Calculated properties

Q: What does PW91 give for antifluorite Na₂Te (+2.4% uniaxial strain along [111])?
A: The static dielectric constant is 8.0.

Task: estimate the HSE06@PBE result for a sheet of Ge₂SSe.
Answer: calculated band gap 1.35 eV

Task: estimate the DFT-PBE result for tetragonal K₂SnBr₆ [P4/mnc] (-1.2% biaxial strain in the (001) plane).
Answer: volume 35.1 Å³/atom

Q: What does DFT-PBE give for hexagonal LiIO₃ (+2% biaxial strain in the (0001) plane, other dimensions held) (remark: without LO-TO splitting)?
A: The highest zone-center phonon is 765 cm-1.
Experiment gives unstrained LiIO3 (P63) a highest zone-centre phonon of 848 cm⁻¹ (single crystal, E1 polar mode, Raman).

Task: estimate the DFT-PBEsol result for HfSnO4 [P21/m] (-1% biaxial strain in the (010) plane).
Answer: lattice constant a 5.382 Å, lattice constant b 3.473 Å, lattice constant c 7.453 Å, density 8.779 g/cm³, mean distance to the nearest neighbour 2.039 Å and shortest distance from Hf to its first shell of neighbours 2.024 Å

Task: estimate the DFT-r2SCAN result for Ca₄GeBr₄ [P4̄3m] (remark: doubtful: it includes the strain energy of another functional's geometry).
Answer: formation energy -1.60 eV/atom

Task: estimate the DFT-PBEsol result for Hf2SiGeO8 [P2/m].
Answer: volume 10.5 Å³/atom

Q: What does DFT-PBEsol give for HfSi₂N₄ [R3m]?
A: The calculated band gap is 2.40 eV.

Q: What does r2SCAN+rVV10 give for Na₂CoSnO₄ [C2/m]?
A: The largest spin moment on one atom is 2.568 μB.

Q: What does DFT-PBE give for ZrSnO₄ [Pc]?
A: The calculated smallest direct gap is 2.903 eV.

Q: What does DFT-PBE give for a sheet of HfSn₂S₄Se₂ (remark: doubtful)?
A: The ionization potential is 6.37 eV.

Task: estimate the DFT-PBE result for RuIrCu₆Al₈ [Cmmm] (+0.5% uniaxial strain along [100]).
Answer: lattice constant a 6.041 Å, lattice constant b 22.97 Å, lattice constant c 3.108 Å, density 6.857 g/cm³, mean distance to the nearest neighbour 2.582 Å and shortest distance from Cu to its first shell of neighbours 2.574 Å